Simulation summary

crystal & symmetry & case & functional & volume per atom [Å³ per atom] \\
\hline
o-MAX TiMo2AlC2 & - & - & DFT (LDA) & 11.6 \\
tetragonal Y2ScInN4 & I4/mmm, No. 139 & at 3 GPa & DFT (r2SCAN) & 13.2 \\
tetragonal MgInAlSe4 & I-4, No. 82 & +0.5% biaxial strain in the (110) plane & PET-MAD-S 1.6 (machine-learned potential) & 27.6 \\
monoclinic Sn3Si5GeC3 & Cm, No. 8 & - & DFT (PBEsol) & 18.1 \\
Ag2CS3 & P21/m & - & optB88-vdW & 21.0 \\
ZrAgZn2 & Fm-3m & - & PET-OMat-S (machine-learned potential) & 17.0 \\
orthorhombic In3GaAl2Sb6 & Pmm2, No. 25 & - & DFT (LDA) & 30.7 \\
cubic HfNbAl4 & F-43m, No. 216 & - & OFR2 & 16.2 \\
orthorhombic Ag2HgGeSe2Te2 & Fmm2, No. 42 & +3% uniaxial strain along [100] & PET-MAD-S 1.6 (machine-learned potential) & 29.7 \\
monoclinic Na2Tl2Se5S & Cm, No. 8 & - & DFT (PBEsol) & 26.4 \\
rhombohedral Ti2V3Cu & R-3m, No. 166 & - & DFT (PBEsol) & 14.0 \\
monoclinic Li6YLuAs4 & C2/m, No. 12 & - & r2SCAN+D3(BJ) & 16.7 \\